## [Y(NH₂O)(H₂O)₆]²⁺(aq), distorted dodecahedral, singlet, ligand bound by 1 O on N and 1 amine N; ligand, in any protonation state: hydroxylamine
ωB97M-V/SMD//B3LYP-D4 with no outer waters results
Wiberg bond order from Y to the ligand's O on N: 0.58
Wiberg bond order between yttrium and the ligand's amine nitrogen: 0.35
smallest WBI between Y and a coordinated water molecule: 0.28
highest WBI among the Y–H2O bonds: 0.32